Simulation summary

Crystal & Space group & System & Functional & Remark & Result \\
\hline
NiAsO3 & R-3, No. 148 & - & r2SCAN+U & - & G 34 GPa; Young's modulus E 87 GPa \\
YFe3 & P63/mmc & (0001) surface & r2SCAN meta-GGA & - & meta-GGA (r2SCAN) adsorption energy for *O -1.881 eV \\
CdIn2GeN4 & I-42m & - & r2SCAN+rVV10 & - & magnetization M 0.0 μB per atom \\
BiAu2Sr2 & Cmmm, No. 65 & - & r2SCAN+rVV10 & - & bulk modulus 50 GPa \\
Al5Ni & I4/mcm, No. 140 & - & r2SCAN meta-GGA & - & spin polarization of the current (negative for minority spin) 0.00 %; smallest principal plasma frequency 3.88 eV; largest principal value of the plasma frequency tensor 5.47 eV; resistivity–mean free path product 18.6 10⁻¹⁶ Ω m²; best-axis ρλ product 13.0 10⁻¹⁶ Ω m²; product of bulk resistivity and mean free path along the least favourable axis 23.8 10⁻¹⁶ Ω m² \\
Ti2GeO6 & P42/mnm & (110) surface & r2SCAN meta-GGA & - & ionisation energy 7.9 eV \\
barium hexathiohypodiphosphate & P21/c, No. 14 & - & the study of doping limits (r2SCAN, against HSE06's band edges) & - & n-type pinning energy below the CBM 0.99 eV \\
Tb4Sb3Te & Pm-3m, No. 221 & - & r2SCAN+rVV10 & - & formation enthalpy -1.5 eV atom⁻¹ \\
2H-niobium diselenide & P63/mmc, No. 194 & (0001)-oriented surface & r2SCAN+rVV10 & - & specific surface energy 0.2 J/m² \\
Bi2Pb3Se6 & R-3m, No. 166 & (0001)-oriented surface & HSE06, as a correction to r2SCAN+rVV10 & - & HSE06 ionization potential 5.75 eV; electron affinity χ calculated with HSE06 4.96 eV \\
NbNi9Sn2 & P4/mmm & interstitial O & r2SCAN meta-GGA & - & binding energy of a single interstitial O atom 0.65 eV; relaxation volume of one O interstitial 10.4 Å³; ΔM_tot of the cell on adding one O atom 0.00 μB \\
Cu3Ni2La3 & Cmcm, No. 63 & - & r2SCAN+rVV10 & - & calculated density 7.23 g/cm³; formation energy ΔE_cp relative to the most competing phases 13 meV/atom; cohesive energy 4.56 eV atom⁻¹; total density of states (TDOS) at E_F 0.66 per eV per atom \\
AgTc2Zr3 & P4/mmm, No. 123 & (001)-oriented surface & BEEF-vdW, on RPBE's structures & - & O adsorption energy (BEEF-vdW) -2.60 eV \\
SnPb31Se32 & Pm-3m, No. 221 & - & r2SCAN+rVV10, harmonic & - & frequency of the lowest-lying optic mode at the Brillouin-zone centre (r²SCAN, imaginary taken as negative) 21 cm^-1; max. phonon frequency at q = 0 (r2SCAN, without NAC) 147 cm^-1; lowest cell-doubling phonon frequency (r2SCAN, negative if imaginary) 37 cm^-1; softest unstable phonon frequency calculated with the r2SCAN functional (negative, or 0 if there is none) 0 cm^-1; maximum phonon frequency (r2SCAN) 155 cm^-1; mean phonon wavenumber at the r²SCAN level 82 cm^-1 \\
Pt4Sc3Li & Im-3m, No. 229 & - & r2SCAN+rVV10 & - & cell volume per atom 17 Å³/atom \\
SnTi2CaO6 & Amm2, No. 38 & - & G0W0@r2SCAN (with r2SCAN's spin-orbit coupling added) & - & computed min. direct gap (G0W0, incl. SOC) 3.59 eV; smallest vertical gap minus band gap by single-shot GW including spin-orbit effects 0.00 eV \\
InTb4Se3 & I4/mmm, No. 139 & - & r2SCAN+rVV10 & - & bulk modulus 76 GPa \\
Mn7Li16SiTe8O48 & R3, No. 146 & - & r2SCAN+U & - & site magnetic moment (max.) 2.62 μB; volume magnetization μ_0M 0.33 T; energy change from FM to the most stable non-FM ordering 2 meV per magnetic atom \\
TaWB & Cmcm & (101) surface & r2SCAN meta-GGA & - & work function 4.7 eV \\
RbCaBi & P4/nmm & - & r2SCAN+rVV10 & - & calculated density 4.40 g/cm³; formation energy ΔE_cp relative to the most competing phases -83 meV/atom; cohesive energy 2.75 eV atom⁻¹ \\
MgSiSb2 & I-42d & - & HSE06 hybrid DFT & - & computed smallest direct gap 1.49 eV; computed E_g (with SOC) 1.33 eV; calculated density 4.08 g/cm³; formation energy ΔE_cp relative to the most competing phases 91 meV/atom \\
V7Ta3Si6 & P-62m, No. 189 & - & r2SCAN meta-GGA & - & site magnetic moment (max.) 1.13 μB; volume magnetization μ_0M 0.17 T; absolute spin polarisation at the Fermi level 13 %; energy change from FM to the most stable non-FM ordering 10 meV per magnetic atom \\
Ga2Mg2BaN4 & P4/m, No. 83 & - & r2SCAN+rVV10 & - & G 79 GPa; Young's modulus E 198 GPa \\
NiVGe & Pnma, No. 62 & (210)-oriented surface & r2SCAN meta-GGA & on (210), next to Ni & CH4 dissociation barrier relative to the adsorbed molecule at the r2SCAN level 0.85 eV; r2SCAN CH4(g) dissociative chemisorption barrier 0.709 eV; CH4 dissociation TS energy (r2SCAN) 0.71 eV \\
Cu2SrO2 & I41/amd, No. 141 & - & r2SCAN meta-GGA & - & cell volume per atom 15 Å³/atom \\
Cu2Mg3Si2 & Pbcm, No. 57 & - & r2SCAN meta-GGA & - & cell volume per atom 16 Å³/atom \\
In3CuSb2Te2 & Cmm2, No. 35 & - & the study of doping limits (r2SCAN+rVV10, against HSE06's band edges) & - & n-type pinning energy below the CBM 0.118 eV \\
Nb12Bi3YO36 & Cm, No. 8 & - & r2SCANh & - & computed E_g (with SOC) 3.42 eV; calculated density 6.06 g/cm³; formation energy ΔE_cp relative to the most competing phases 17 meV/atom \\
Al2Ca3Ge3 & Pnma, No. 62 & - & r2SCAN meta-GGA & - & magnetization M 0.0 μB per atom \\
FeGa8B8F31 & P1, No. 1 & - & r2SCAN meta-GGA & - & G 4 GPa; Young's modulus E 11 GPa \\
IrMn3Sc2 & C2/m, No. 12 & - & r2SCAN, by a search for non-collinear orders & - & net magnetic moment (non-collinear calculation) 2.31 μB per formula unit \\
Mg4NiO6H2 & R-3m, No. 166 & scheme: MBD-FI, parts: layers & HSE06+MBD-FI (on r2SCAN+U+rVV10's structures) & - & E_exf (HSE06+MBD-FI) 44.4 meV Å⁻² \\